## CsBaI₃ (space group Pnma)
r²SCAN results
ΔH_f: -1.98 eV/atom

## LiBSe2 (space group I-42d)
r²SCAN results
ΔH_f: -0.66 eV/atom

## YCo3GeB (space group P6/mmm)
r²SCAN results
ΔH_f: -0.42 eV/atom

## Ca₃C₃Br₂ (space group Cmcm)
r²SCAN results
ΔH_f: -1.06 eV/atom

## Mg₂Nb₂O₇ (space group P2₁/c)
r²SCAN results
ΔH_f: -2.95 eV/atom

## Ba₂CdTe₃ (space group Pnma)
r²SCAN results
ΔH_f: -1.59 eV/atom

## zinc blende cadmium selenide (space group F4̄3m)
r²SCAN results
ΔH_f: -0.77 eV/atom
measured: CdSe (α, P63mc): formation enthalpy -143.1 kJ/mol, or -0.74157 eV/atom (298 K)

## LiAgF₂ (space group R3̄m)
r2SCAN+rVV10 results
ΔH_f: -2.15 eV/atom

## HgTe (space group F-43m)
r2SCAN+rVV10 results
ΔH_f: -0.16 eV/atom
measured: formation enthalpy -33.89 kJ/mol

## Ti₃V₂Mn₃ (space group Immm)
r²SCAN results
ΔH_f: -0.10 eV/atom

## Cs₂Al₂O(PO₄)₂ (space group P1̄)
HSE06 results
ΔH_f: -2.69 eV/atom

## KMgPO4·6H2O (space group Pmn21)
r2SCAN+rVV10 results
ΔH_f: -1.56 eV/atom
measured: formation enthalpy -3724.3 kJ/mol for KMgPO4(H2O)6 (298 K)

## Mn₂Se₃ (space group R3̄)
r2SCAN+rVV10 results
ΔH_f: -0.76 eV/atom

## Sc2CuS (space group R-3m)
r²SCAN results
ΔH_f: -1.06 eV/atom

## NaC₃H₁₀P₂O₇N·H₂O (space group P1̄)
r2SCAN+rVV10 results
ΔH_f: -1.09 eV/atom

## CrWTe₄ (space group P6̄m2)
r2SCAN+rVV10 results
ΔH_f: -0.15 eV/atom